Within DFT-r2SCAN, monoclinic K2AgF4 is found to have a formation enthalpy of -2.32 eV per atom.

a S1 Zn1 Zr3(023) slab (Cmcm, No. 63) was studied in DFT-r2SCAN, where its E_vac − E_F equals 3.92 eV.